DFT results

According to r2SCAN, Hf$_{6}$MnCo$_{9}$Si$_{2}$ (space group P$\bar{3}$m1) has a bulk modulus of 180 GPa.